Formula, Space group, Functional, Volume [Å³/atom]
cubic Lu3ZrO, Pm-3m, DFT (PBEsol), 20.3
tetragonal RbTl2NbSe4, I-42m, DFT (PBEsol), 31.2